DFT results

We ran MGGAC on BaPt$_{2}$P (space group I4$_{1}$/amd) (+4.5% biaxial strain in the (110) plane, other dimensions held) and found that its DOS near E$_{F}$ (about ±0.2 eV) is 0.262 states/eV per atom.
We ran DFT (PBEsol) on Mg$_{2}$PtPd$_{3}$ (space group Cmmm) (+0.75% biaxial strain in the (001) plane) and found that its DOS near E$_{F}$ (about ±0.2 eV) is 0.456 states/eV per atom, its E(ε) − E(0) is 0.487 meV per atom and its mean in-plane stress (negative in compression) is 0.761 GPa.
We ran rev-vdW-DF2 on Ti$_{8}$W (space group I4/mmm) and found that its DOS near E$_{F}$ (about ±0.2 eV) is 1.927 states/eV per atom.
When SrPd$_{5}$Ga$_{2}$ (space group Immm) (-1.2% biaxial strain in the (100) plane) is calculated with HSE06 hybrid DFT, the DOS near E$_{F}$ (about ±0.2 eV) is 0.227 states/eV per atom, the E(ε) − E(0) is 2.910 meV per atom and the mean in-plane stress (negative in compression) is -2.148 GPa.
When NiCu$_{2}$ (space group Cmcm) is calculated with DFT (PBEsol), the DOS near E$_{F}$ (about ±0.2 eV) is 0.502 states/eV per atom, the G$_{Hill}$ is 69.26 GPa, the isotropic Young's modulus in the Voigt–Reuss–Hill (VRH) scheme is 185.1 GPa, the Poisson's ratio (Voigt–Reuss–Hill average) is 0.336, the longitudinal sound velocity v$_{l}$ (polycrystalline) is 5.470 km/s and the transverse acoustic velocity v$_{T}$ in polycrystalline form is 2.716 km/s.
We ran SG4 on rocksalt indium monoselenide (at 1.5 GPa) and found that its DOS near E$_{F}$ (about ±0.2 eV) is 0.463 states/eV per atom, its average v$_{F}$ is 9.169 10⁵ m/s, its G$_{Hill}$ is 18.61 GPa, its isotropic Young's modulus in the Voigt–Reuss–Hill (VRH) scheme is 51.19 GPa, its elastic stiffness coefficient c$_{11}$ is 111.9 GPa and its elastic stiffness coefficient c$_{12}$ is 46.48 GPa.
When Ir4CoAl5 (space group P4/mmm) is calculated with r2SCAN meta-GGA, the DOS near E$_{F}$ (about ±0.2 eV) is 0.165 states/eV per atom, the spin polarization around the Fermi energy is 38.96 % and the highest spin moment of any atom is 0.771 μ_B.
When V$_{8}$Au (space group I4/mmm) is calculated with DFT-LDA, the DOS near E$_{F}$ (about ±0.2 eV) is 1.023 states/eV per atom.
We ran DFT-LDA on NbW3Mo (space group Fmm2) (at 8 GPa) and found that its DOS near E$_{F}$ (about ±0.2 eV) is 0.451 states/eV per atom.
When IrCu$_{6}$ (space group Fmmm) is calculated with r2SCAN meta-GGA, the DOS near E$_{F}$ (about ±0.2 eV) is 0.439 states/eV per atom.
We ran OFR2 on Ta$_{3}$Hg (space group Pm-3n) (remark: doubtful) and found that its DOS near E$_{F}$ (about ±0.2 eV) is 1.578 states/eV per atom.
We ran r2SCAN meta-GGA on MoCo$_{2}$Ti (space group P4/mmm) (at 10 GPa) and found that its DOS near E$_{F}$ (about ±0.2 eV) is 1.104 states/eV per atom, its average v$_{F}$ is 3.649 10⁵ m/s and its ΔH relative to I4/mmm is 8.79 meV per atom.
We ran HSE06 hybrid DFT on In$_{4}$GeS$_{3}$ (space group I4/mmm) and found that its DOS near E$_{F}$ (about ±0.2 eV) is 0.224 states/eV per atom.
When MoSi$_{4}$C$_{5}$ (space group R3m) (-1% biaxial strain in the (0001) plane) is calculated with DFT-LDA, the DOS near E$_{F}$ (about ±0.2 eV) is 0.147 states/eV per atom.
We ran r2SCAN+D3(BJ)-ATM+SOC on Hf$_{5}$C$_{4}$O (space group R-3m) and found that its DOS near E$_{F}$ (about ±0.2 eV) is 0.264 states/eV per atom.
When Ir$_{3}$TiAl$_{4}$ (space group P2/m) (on the lattice of Ir3CuAl4) is calculated with DFT (PBEsol), the DOS near E$_{F}$ (about ±0.2 eV) is 0.404 states/eV per atom.
We ran mBEEF on CdAl$_{2}$HfO$_{6}$ (space group P-6m2) and found that its DOS near E$_{F}$ (about ±0.2 eV) is 0.086 states/eV per atom.
When Ti$_{2}$AuNiCu$_{2}$In$_{2}$ (space group P-4m2) is calculated with r2SCAN meta-GGA, the DOS near E$_{F}$ (about ±0.2 eV) is 0.306 states/eV per atom, the G$_{Hill}$ is 45.56 GPa, the isotropic Young's modulus in the Voigt–Reuss–Hill (VRH) scheme is 123.6 GPa, the elastic stiffness coefficient c$_{11}$ is 228.4 GPa, the elastic stiffness coefficient c$_{12}$ is 68.46 GPa and the elastic stiffness coefficient c$_{13}$ is 132.6 GPa.
When MgPd3Cu2 (space group P-3m1) is calculated with r2SCAN-L, the DOS near E$_{F}$ (about ±0.2 eV) is 0.212 states/eV per atom.
We ran r2SCAN meta-GGA on Au3Cd (space group I4/mmm) (-1% uniaxial strain along [110]) and found that its DOS near E$_{F}$ (about ±0.2 eV) is 0.276 states/eV per atom, its average v$_{F}$ is 13.82 10⁵ m/s, its E(ε) − E(0) is 0.512 meV per atom and its uniaxial stress (+ tensile, − compressive) is -0.897 GPa.
We ran r2SCAN meta-GGA on ZrNi$_{6}$Zn (space group P-6m2) and found that its DOS near E$_{F}$ (about ±0.2 eV) is 0.882 states/eV per atom, its spin polarization around the Fermi energy is -50.86 % and its highest spin moment of any atom is 0.160 μ_B.
We ran DFT-LDA on SrAu$_{5}$ (space group P6/mmm) (remark: doubtful) and found that its DOS near E$_{F}$ (about ±0.2 eV) is 0.395 states/eV per atom.
When Sr$_{2}$SnIrO$_{6}$ (space group C2/m) is calculated with r2SCAN meta-GGA, the DOS near E$_{F}$ (about ±0.2 eV) is 0.277 states/eV per atom, the spin polarization around the Fermi energy is -86.12 %, the G$_{Hill}$ is 51.64 GPa, the isotropic Young's modulus in the Voigt–Reuss–Hill (VRH) scheme is 140.8 GPa, the highest spin moment of any atom is 0.528 μ_B and the Poisson's ratio (Voigt–Reuss–Hill average) is 0.364.
We ran vdW-DF3-opt1 on Ca2NiN2 (space group C2/m) (+1% uniaxial strain along [010]) and found that its DOS near E$_{F}$ (about ±0.2 eV) is 0.362 states/eV per atom.
When L12 AuCu3 (space group Pm-3m) is calculated with optB86b-vdW, the DOS near E$_{F}$ (about ±0.2 eV) is 0.297 states/eV per atom and the average v$_{F}$ is 8.634 10⁵ m/s.
We ran PBEsol+SOC on Cs2WBr4I2 (space group I4/mmm, No. 139) (remark: doubtful: a missing or small moment may come from starting with too little spin, or none) and found that its DOS near E$_{F}$ (about ±0.2 eV) is 1.033 states/eV per atom.
When Hf$_{3}$Zr$_{2}$N$_{4}$ (space group C2/m) (at 2.5 GPa) is calculated with DFT (PBEsol), the DOS near E$_{F}$ (about ±0.2 eV) is 0.367 states/eV per atom.
We ran DFT-LDA on BeSnPBi (space group Cc) and found that its DOS near E$_{F}$ (about ±0.2 eV) is 0.034 states/eV per atom.
We ran r2SCAN meta-GGA on IrPd$_{3}$ (space group Pm-3m) (remark: doubtful) and found that its DOS near E$_{F}$ (about ±0.2 eV) is 1.277 states/eV per atom and its average v$_{F}$ is 3.442 10⁵ m/s.
When Zr$_{2}$Ag (space group Cmmm) (on the lattice of Ti2Ag) is calculated with PBEsol+SOC, the DOS near E$_{F}$ (about ±0.2 eV) is 1.306 states/eV per atom.
When Hf$_{3}$Pd$_{2}$Al$_{3}$ (space group P-62m) (-2% uniaxial strain along [1-100]) is calculated with r2SCAN+rVV10, the DOS near E$_{F}$ (about ±0.2 eV) is 0.518 states/eV per atom.
We ran vdW-DF-cx on Mg4Pt3Zn (space group P4/mmm) and found that its DOS near E$_{F}$ (about ±0.2 eV) is 0.281 states/eV per atom.